{"formula": "H interstitial in an amorphous In-Si mixed oxide (In:Si = 5:1 by moles of metal)", "case": "number of atoms: 155, sample index: 3, Fermi level: CBM, reference: ½H2", "xc": "DD-PBE0", "remark": "a learned potential made the glass; not checked against measurements", "minimum formation energy among the sites for charge +1 [eV]": -0.95, "E_form at the most stable site (q = -1, hydride only for q = -1) [eV]": -0.14}
{"formula": "amorphous In-Zn-O with In:Zn = 1:3", "case": "O atom (bonded to 1 In and 3 Zn; 3.84 Å from the defect) at interstitial H (charge +1; as a hydroxyl; nearest metals Zn at 2.4 Å, Zn at 2.4 Å, Zn at 2.6 Å, In at 2.6 Å and In at 2.9 Å)", "xc": "r2SCAN", "remark": "such values missed their lab check; a learned potential made the glass", "¹⁷O QCC (C_Q) [MHz]": 1.33, "ηQ": 0.62}
{"formula": "amorphous Ga-Zn-O with Ga:Zn = 1:2", "case": "O atom (bonded to 1 Ga and 3 Zn; 2.93 Å from the defect) at interstitial H (charge -1; as H on metal; nearest metals Ga at 1.6 Å, Ga at 2.4 Å, Zn at 3.0 Å, Zn at 3.2 Å and Zn at 3.3 Å)", "xc": "r2SCAN", "remark": "such values missed their lab check; a learned potential made the glass; usually not the lowest form at this charge; includes a lasting rearrangement of the glass", "¹⁷O QCC (C_Q) [MHz]": -1.31, "ηQ": 0.87}
{"formula": "amorphous Ga-Zn-O with Ga:Zn = 2:1", "case": "O atom (bonded to 2 Ga and 1 Zn; 2.58 Å from the defect) at an O vacancy holding two H (charge 0; as two H on metals; the missing O was bonded to 2 Ga and 1 Zn; nearest metals Ga at 1.7 Å, Zn at 1.8 Å, Ga at 2.1 Å, Ga at 3.0 Å and Ga at 3.3 Å)", "xc": "r2SCAN", "remark": "not checked against measurements; a learned potential made the glass; with the core hole its sign may differ", "O 1s binding energy shift in the initial-state approximation, relative to the O mean in the pristine film [eV]": -0.23, "defect-induced initial-state shift in the O 1s binding energy of the same atom [eV]": -0.10}
{"formula": "amorphous In-Zn oxide (In:Zn = 1:2)", "case": "O atom (of a hydroxyl; neighbours In at 2.15 Å (which has 6 O), In at 2.16 Å (5 O); H at 1.005 Å; 1.01 Å from the defect) at interstitial H (charge +1; as a hydroxyl; nearest metals Zn at 2.2 Å, In at 2.5 Å, In at 2.7 Å, Zn at 2.8 Å and Zn at 2.9 Å), 1 eV broadening, energy scale calibrated to ZnO's measured peak", "xc": "r²SCAN with half a core hole", "remark": "such values missed their lab check; a learned potential made the glass", "onset energy of the oxygen K-edge NEXAFS spectrum at the 0.25 Mb level [eV]": 532.65, "O K-edge XAS centroid (528–548 eV) [eV]": 539.93, "O K-edge NEXAFS peak position (1st of 3) [eV]": 535.4, "energy of the 2nd of 3 maxima in the oxygen K-edge X-ray absorption spectrum [eV]": 539.2, "energy position of peak 3 of 3 in the O K-edge absorption spectrum [eV]": 546.5}
{"formula": "(101)-oriented α-cristobalite SiO2 with 4.9 single surface silanol groups per square nanometer", "case": "etch step (*O)3SiF + H2O(g) → (*O)2SiF(OH) + *OH (H2O breaking the Si-O back bond; biaxially strained by -2%), cell area 1.57 nm²", "xc": "HSE06-D3(BJ)//r²SCAN+rVV10", "computed HOMO–LUMO gap of the thin slab before the step, including surface states [eV]": 7.83, "energy of the highest occupied state of the initial slab, referenced to vacuum [eV]": -9.21, "vacuum-aligned LUMO level of the starting slab [eV]": -1.37, "computed HOMO–LUMO gap of the thin slab at the transition state, including surface states [eV]": 7.38, "computed HOMO–LUMO gap of the thin slab with the reaction products adsorbed, including surface states [eV]": 7.45}
{"formula": "gas-phase dissociative ionization e⁻ + TeH(hmds) → Te(hmds) + H⁺ + 2 e⁻", "case": "hmds: bis(trimethylsilyl)amido", "xc": "B2GP-PLYP-D3(BJ)//ωB97X-D3(BJ)", "remark": "not checked against measurements", "Eth (thermochemical, 0 K) [eV]": 16.04}
{"formula": "cleavage of CH4* into CH3* and H* on IrAl(110) with Al/Ir termination and 7.8 preadsorbed CH3 per nm²", "case": "supercell area of 1.02 nm²", "xc": "harmonic transition-state theory on r²SCAN+rVV10//rev-vdW-DF2", "remark": "the same calculation in rev-vdW-DF2 missed its lab check on clean surfaces' barriers; the barrier may be too high, as the path starts above the reactants' lowest state", "log₁₀ of the forward rate constant kf (s⁻¹) at 200 °C": -6.4, "log₁₀ of the forward rate constant kf (s⁻¹) at 300 °C": -3.7, "log₁₀ of the forward rate constant kf (s⁻¹) at 400 °C": -1.8, "lg(k_rev/s⁻¹) at 300 °C, site-normalised, unit coverages": 7.4, "common logarithm of the reaction probability per surface collision from the gas phase at 300 °C, layer blocking not included": -15.2}
{"formula": "Si(111), with one H on each top Si atom", "case": "etch step (*Si)SiI3 + I(g) → *Si• + SiI4(g) (I• breaking the last Si-Si back bond; once the site has reacted with 2 HI), 1.15 nm² cell", "xc": "HSE06-D3(BJ)//r²SCAN+rVV10", "remark": "not checked against measurements; other bonds change too; the path was followed in a higher electronic state; without the halogen atom's spin-orbit coupling", "reaction energy to the adsorbed products, referenced to the separated reactants, excluding desorption [eV]": -1.90}
{"formula": "bare β-Si3N4 (0001) surface", "case": "C atom (in C11H22HfN3; bonded to 3 H and N; one of 6 alike) of reacted HfCp(NMe2)3 (split into C11H22HfN3 (on N and Si) and H (on N)), adsorption density 0.67 nm⁻²", "xc": "PBEsol ΔSCF on r²SCAN+rVV10 geometries", "remark": "its lab check passed, but had no case like this; the surface is metastable, as it has a lower form; other products may be lower", "binding energy Eb of the carbon 1s level with respect to the vacuum level of the surface without adsorbates (calibrated to one measured line) [eV]": 290.94}
{"formula": "Al3Sc", "sg": "Pm-3m, #221", "case": "Br bound to the Sc vacancy, bromine absorbed from gaseous Br2 at a site bordered by 12 Al, counting the cost of creating the vacancy by moving one Sc to its elemental phase", "xc": "RPBE on rescaled r²SCAN geometries", "remark": "not checked against measurements", "dissolution energy neglecting zero-point vibrations [eV]": 3.98, "dissolution energy with r2SCAN zero-point correction [eV]": 4.00}
{"formula": "interstitial O at the interfaces of SiO2 with both polar surfaces of 4H-SiC", "case": "0.3 Å into 4H-SiC from interface 1, Si face (0001) of 4H-SiC against SiO2, bonded to 1 C + 1 Si at charge 0 and to 4 Si at charge -2", "xc": "HSE06", "remark": "one site in one model; a metastable level; its depth differs with its charge; this method missed its lab check", "E(-1/-2) − EV in terms of the 4H-SiC valence band edge [eV]": 1.06, "ε(-1/-2) relative to the conduction band minimum of 4H-SiC, measured downward [eV]": 2.08, "ε(-1/-2) − E_VBM, a-SiO2 [eV]": 3.24, "(-1/-2) charge transition level below the CBM of amorphous SiO2 [eV]": 4.23}
{"formula": "CH3CH2CH3 adsorbed on the Ir (100) facet", "xc": "detailed balance with unit sticking on rev-vdW-DF2", "remark": "this method missed its lab check on binding energies", "lg(k_des/s⁻¹) at T = 200 °C": 10.6, "lg(k_des/s⁻¹) at T = 300 °C": 11.4, "lg(k_des/s⁻¹) at T = 400 °C": 11.9}
{"formula": "gas-phase ligand exchange SiH2F2 + SiH4 → 2 SiH3F", "xc": "transition-state theory with Eckart tunneling on ωB97M-V//ωB97X-D3(BJ)", "remark": "not checked against measurements", "common logarithm of the limiting high-pressure reaction probability per collision at 100 °C": -26.8, "common logarithm of the limiting high-pressure reaction probability per collision at 200 °C": -21.9, "common logarithm of the limiting high-pressure reaction probability per collision at 300 °C": -18.7, "common logarithm of the limiting high-pressure reaction probability per collision at 400 °C": -16.5}
{"formula": "α-Al2O3", "case": "complex of a C-for-O substitution and an Y-for-Al substitution, charge 0, spin 1, about C1 symmetry, nucleus: O with 4 Al at 1.85 to 1.99 Å, 2.63 Å from the atom with the most spin", "xc": "r²SCAN on HSE06 geometries", "remark": "in a test radical the isotropic part was over 25% off the all-electron value", "¹⁷O A_iso [MHz]": -12.1, "uniaxial hyperfine constant b of the oxygen-17 nucleus (A∥ = a + 2b) [MHz]": -4.53}
{"formula": "PtCl2(CO)2 + HBr → PtBrCl(CO)2 + HCl TS (protolysis, gas phase)", "case": "singlet pathway", "xc": "ωB97X-D3(BJ)", "H-Cl distance (forming bond) [angstrom]": 1.52, "Mayer bond index for the forming H-Cl bond": 0.49}
{"formula": "α-AlF3(01-12) at its sixfold-coordinated site", "case": "reaction Al* + 3 F* + 2 PMe3(g) → Al vacancy + AlF3(PMe3)2(g) at a top Al atom (originally bonded to 6 F), 1.92 nm² supercell", "xc": "rev-vdW-DF2//r²SCAN+rVV10", "remark": "not checked against measurements", "total reaction energy per atom removed [eV]": 2.75}
{"formula": "Re", "sg": "P63/mmc, #194", "case": "freestanding (10-10) thin film (t = 1.91 nm), 16 atomic planes, both surfaces ending in Re 0.80 Å above the adjacent plane as cut", "xc": "RPBE on rescaled r²SCAN geometries", "electronic density of states at the Fermi energy, N(EF) [states/(eV atom)]": 0.836}
{"formula": "α-GaN", "case": "complex of a Fe-for-Ga substitution and a N interstitial, charge -1, spin 3/2, about Cs symmetry, nucleus: Fe with 5 N at 1.91 to 2.10 Å, part of the defect and with the most spin", "xc": "PBEsol on HSE06 geometries", "remark": "transition-metal guests' couplings missed their lab check; the orbital term is left out, and may be large", "⁵⁷Fe Fermi contact coupling [MHz]": -11.8, "iron-57 axial hyperfine constant (A∥ − A_iso)/2 [MHz]": -6.65}
{"formula": "CH3F adsorbed on the Si/Ti-terminated Ti5Si3(0001) surface", "xc": "rev-vdW-DF2", "remark": "this method missed its lab check; the program warned about an electronic state", "adsorption energy (negative values indicate binding) [eV]": -0.58, "ΔEf (vs. CH4(g), HF(g), H2(g)) [eV]": 0.53}
{"formula": "gas-phase dissociative ionization e⁻ + MnCp(CO)2(PH3) → MnCp(CO)(PH3) + CO⁺ + 2 e⁻", "xc": "B2GP-PLYP-D3(BJ)//ωB97X-D3(BJ)", "remark": "not checked against measurements; the double hybrid and the other functionals disagree; a ground state's spin is unsure; spin-contaminated", "Eth (thermochemical, 0 K) [eV]": 17.66}
{"formula": "4H-SiC", "sg": "P63mc", "case": "Si on C's site next to a vacancy of C, on the hexagonal site of C and the quasi-cubic site of C, net spin 0 μB at charge 0 and 1 μB at charge -1", "xc": "DD-r²SCAN", "remark": "such values missed their lab check", "full width at half maximum of the emission band at 0 K for hole capture at charge -1 [eV]": 0.40}
{"formula": "reaction CoCp2* → Co(cyclo[CCHCHCHCH])(Cp)* + H* on Co/Si-terminated CoSi(100) precovered with 14.1 Si per nm²", "case": "supercell area of 1.56 nm²", "xc": "harmonic transition-state theory on r²SCAN+rVV10//rev-vdW-DF2", "remark": "the same calculation in rev-vdW-DF2 missed its lab check on clean surfaces' barriers; the slab's lower magnetic state isn't used; may be too fast, as any rise to the separated fragments isn't counted", "log₁₀ of the forward rate constant kf (s⁻¹) at 200 °C": 6.0, "log₁₀ of the forward rate constant kf (s⁻¹) at 300 °C": 7.2, "log₁₀ of the forward rate constant kf (s⁻¹) at 400 °C": 8.0, "log10 of the probability of reaction per surface impingement from the gas at 300 °C": -2.5}
{"formula": "Ge(110) surface with each topmost Ge atom bonded to one H atom", "case": "etch step (*Ge)(*GeH)GeF2 + H2O(g) → (*Ge)GeF2(OH) + *GeH2 (H2O breaking the Ge-Ge chain bond; once the site has reacted with 1 HF), cell area 1.36 nm²", "xc": "HSE06-D3(BJ)//r²SCAN+rVV10 with a ωB97M-V cluster correction", "remark": "not checked against measurements", "reactant adsorption energy (negative if bound) [eV]": -0.30, "ΔE_rxn from isolated reactants to product [eV]": 0.34}